A 2D slab of WNbSe4 (C2/m) (1L) was studied in PBE+D3(BJ), where its formation energy equals -0.57 eV/atom.

Within PET-OMat-S (machine-learned potential), PdNiGeSi (Pmm2) is found to have a formation energy of -0.33 eV/atom.

Within GGA-PBEsol, InB2AlP4 (Amm2) is found to have a formation energy of -0.09 eV/atom.

HfSiC2 (R3m) was studied in PET-OMAD-S (machine-learned potential), where its formation energy equals 0.00 eV/atom.

Within r²SCAN, AlIn2GaP3As (Cm) (remark: doubtful: it includes the strain energy of another functional's geometry) is found to have a formation energy of -0.48 eV/atom.

Within GGA-PBE, TaNbRu2 (P4/mmm) is found to have a formation energy of -0.28 eV/atom.

Within GGA-PBEsol, Ti2NbN3 (I4/mmm) is found to have a formation energy of -1.67 eV/atom.

Within r²SCAN, Hf2Ti2NbC5 (Imm2) is found to have a formation energy of -1.00 eV/atom.

Within SevenNet-0+D3(BJ) (machine-learned potential), ilmenite NbNaO3 is found to have a formation energy of -2.48 eV/atom. Measurements on NbNaO3 (Pbcm) find a formation enthalpy of -1315.9 kJ/mol (298 K).

Zn2Hg5Cd3Te10 (P1) was studied in optB88-vdW (remark: doubtful: it includes the strain energy of another functional's geometry), where its formation energy equals -0.21 eV/atom.

Within LDA, a sheet of CoC2N2S2 (C2/m) (1 layer) is found to have a formation energy of 0.09 eV/atom.

Within GGA-PBEsol, VNbTiHfO8 (Pm) is found to have a formation energy of -2.96 eV/atom.

Sn2PbBaF8 (C2/m) was studied in rev-vdW-DF2, where its formation energy equals -2.79 eV/atom.

Within optB88-vdW, WNbTaSe4S2 (Cm) (remark: doubtful: it includes the strain energy of another functional's geometry) is found to have a formation energy of -0.88 eV/atom.

Within GGA-PBE, AlRu2Nb (P4/mmm) is found to have a formation energy of -0.57 eV/atom.

ordered Hf0.75Ti0.25 (Imm2) was studied in PET-MAD-S 1.6 (machine-learned potential), where its formation energy equals 0.03 eV/atom.